Si(100)-(2×1):H,NH2 with one of each on every dimer and all NH2 along the same edge of the row, surface Si atom (bonded to 4 Si; 2.9 Å below the surface's top heavy atom; one of 8 alike) by HSE06 ΔSCF on r2SCAN+rVV10 geometries => Si 2p3/2 photoelectron peak position on a vacuum-referenced binding-energy scale calibrated with one experimental line 103.23 eV, Si 2p3/2 binding energy shift relative to the substrate peak -0.13 eV